First-principles data

At the r2SCAN meta-GGA level, Ba2ScTaO6 (Fm-3m) (on the lattice of Ba2FeTaO6) shows a mean NN distance of 2.167 angstrom and an average nearest-neighbor distance at the 6-coordinate Sc site of 2.080 angstrom.
At the DFT (PBEsol) level, Ga3AlAs2Sb2 (R3m) (-1% uniaxial strain along [1-100]) shows a cell parameter a of 4.152 angstrom, a lattice parameter c of 40.92 angstrom, a crystallographic density Dx of 5.098 g cm⁻³, a mean NN distance of 2.515 angstrom, a shortest Ga nearest-neighbour distance of 2.459 angstrom and a maximum first-shell bond length around gallium of 2.650 angstrom.
According to SevenNet-l3i5+D3(BJ) (machine-learned potential), AlGaInP2As (No. 8) has a bulk elastic modulus of 68 GPa.
According to GAM, IrRh3 (No. 221) ([001] axis strained uniaxially by -3%) has a lowest zone-center optical phonon frequency (negative if imaginary) of 162.9 cm^-1.
According to PET-OMat-S (machine-learned potential), HgZnAg8Sr2 (No. 187) has a volume of 22.7 Å³/atom.
According to DFT-LDA, Zr2HgI2Br2 (C2/m) (remark: doubtful: it relaxed to a cell whose proportions differ from the given one's by over 8%) has a volume of 27.9 Å³/atom.
At the GFN1-xTB (tight binding) level, GaAlP2 (R3m) (-0.75% biaxial strain in the (0001) plane) shows a strain energy Es of 1.195 meV per atom and a mean biaxial stress (tension positive) of -1.189 GPa.
At the CHGNet 0.3.0 (machine-learned potential) level, NbHfSi2O7 (No. 5) (fixed HfVSi2O7 cell) (remark: without LO-TO splitting) shows a highest Γ-point phonon frequency of 1067 cm^-1.
At the revTPSS level, MoVSe3Te (No. 156) (remark: doubtful: it includes the strain energy of another functional's geometry) shows a ΔHf of -0.61 eV atom⁻¹.
According to DFT-LDA, CuRh2Hf (No. 123) has a Debye temperature from elastic constants of 377.4 K.
According to r2SCAN+rVV10, CoPt7Ge2 (Cm) (remark: doubtful) has an electronic density of states near the Fermi level (within about 0.2 eV) of 0.481 states/eV per atom.
At the r2SCAN+rVV10 level, Zn7S2Se3Te2 (No. 160) shows a computed VBM–CBM gap of 0.83 eV.
At the HSE12s level, SnTi2N (No. 160) shows a volume of 14.0 Å³/atom.
At the HSE06 hybrid DFT level, tetragonal PbBaO3 shows a computed VBM–CBM gap of 0.37 eV.
According to DFT (PBEsol), Zn2TeSe (No. 8) (under biaxial strain of +2.4% in the (001) plane) has a lowest zone-center optical phonon frequency (negative if imaginary) of 36.62 cm^-1.
At the PET-MAD-S 1.6+D3(BJ) (machine-learned potential) level, Al3P2As (No. 44) shows a G_Hill of 45.58 GPa, a Young's modulus (Voigt–Reuss–Hill average) of 114.3 GPa, a VRH Poisson's ratio of 0.254, an empirical-model Hv of 6.883 GPa, a polycrystalline longitudinal sound velocity of 6.939 km s⁻¹ and a transverse wave speed cT in a polycrystalline solid of 3.983 km s⁻¹.